DFT results

* Li2SrGeO2S2 (C2): r²SCAN unsigned quadrupole coupling constant (QCC) of Sr 72.8 MHz, highest Sr NQR frequency 12.0 MHz, zz component of the Ge electric-field-gradient tensor in its principal axis system 5.43 ×10²¹ V/m², η_Q(Ge) 0.83, unsigned quadrupole coupling constant (QCC) of Ge 25.7 MHz, highest Ge NQR frequency 4.04 MHz
* KBe2B3O7 (C2/c): r²SCAN unsigned quadrupole coupling constant (QCC) of Be 0.419 MHz, highest Be NQR frequency 0.212 MHz
* Sc2Mn2Ge2C (C2/m): r²SCAN unsigned quadrupole coupling constant (QCC) of Mn 39.9 MHz, highest Mn NQR frequency 11.9 MHz, zz component of the Ge electric-field-gradient tensor in its principal axis system 7.82 ×10²¹ V/m², η_Q(Ge) 0.02, unsigned quadrupole coupling constant (QCC) of Ge 37.0 MHz, highest Ge NQR frequency 6.17 MHz
* BiScSbO6 (P-31c): r²SCAN unsigned quadrupole coupling constant (QCC) of Sc 17.0 MHz, highest Sc NQR frequency 3.64 MHz, zz component of the Sb electric-field-gradient tensor in its principal axis system 4.71 ×10²¹ V/m², η_Q(Sb) 0.00, unsigned quadrupole coupling constant (QCC) of Sb 61.8 MHz, highest Sb NQR frequency 18.5 MHz